First-principles data

With transition-state theory on r2SCAN+rVV10, we obtain for the reaction Ru(PhEt)(Et-chd) → Ru(PhEt)* + Et-chd* (Ru(PhEt)(Et-chd) = (1-ethyl-1,4-cyclohexadiene)(ethylbenzene)ruthenium) at a full inhibitor layer of acetic acid (bound by AcOH → C2H3O2* + ½ H2; 7.6 per nm²) on pristine Ru(0001) (cell footprint 1.57 nm², gas pressure set to 10 Pa) (remark: not checked against measurements; a structure isn't fully relaxed; a surface atom is drawn up, over an unknown barrier; from a constrained structure, not a true saddle; its electronic state is in doubt; with estimated vibrations) a log10(ν / s⁻¹) of the reaction out of the adsorbed state at 250 °C of 15.0 and a log10 k$_{fwd}$ (k$_{fwd}$ in s⁻¹, adsorbed reactant) at 250 °C of -46.4.
Calculations on the reaction MoO2Cl2 → MoO2Cl* + Cl* at a full inhibitor layer of trichloro(propyl)silane (bound by Si(nPr)Cl3 → SiC3H7* + 3 Cl*; 2.0 per nm²) on pristine Mo(110) (cell footprint 1.54 nm², gas pressure set to 10 Pa) with transition-state theory on r2SCAN+rVV10 (remark: not checked against measurements; from a constrained structure, not a true saddle; the inhibitors move aside, over an unknown barrier; the top may be a constrained point on the way into the layer; with estimated vibrations) yield a log10(ν / s⁻¹) of the reaction out of the adsorbed state at 400 °C of 12.2 and a log10 k$_{fwd}$ (k$_{fwd}$ in s⁻¹, adsorbed reactant) at 400 °C of 11.0.
Calculations on the reaction [C2H5S]* + Hf(NMe2)4 → NMe2* + [C2H5S]Hf(NMe2)3 (Hf(NMe2)4 = tetrakis(dimethylamido)hafnium) at a full inhibitor layer of diethyl sulfide (bound by Et2S → C2H5S* + C2H5*; 2.7 per nm²) on pristine W(110) (cell footprint 1.48 nm², gas pressure set to 10 Pa) with transition-state theory on r2SCAN+rVV10 (remark: not checked against measurements; from a constrained structure, not a true saddle; the constraint may raise the top; with estimated vibrations) yield a log10(ν / s⁻¹) of the reaction out of the adsorbed state at 250 °C of 8.5 and a log10 k$_{fwd}$ (k$_{fwd}$ in s⁻¹, adsorbed reactant) at 250 °C of -11.8.
Calculations on the reaction Mo(CO)6 → Mo(CO)5* + CO at a full inhibitor layer of CF3COOH (bound by CF3COOH + NH2* → C2O2F3* + NH3; 3.4 per nm²), less one molecule per cell, on amorphous Si3N4 with 4.3 NH2 and 4.3 NH per nm² (1.16 nm² cell, gas at 10 Pa) with transition-state theory on r2SCAN+rVV10 (remark: not checked against measurements; its edge-sharing tetrahedra may be unusually reactive; one patch of a glass that a learned potential made; the slab has a lower form; with estimated vibrations) yield a log10(ν / s⁻¹) of the reaction out of the adsorbed state at 250 °C of 11.5 and a log10 k$_{fwd}$ (k$_{fwd}$ in s⁻¹, adsorbed reactant) at 250 °C of -2.1.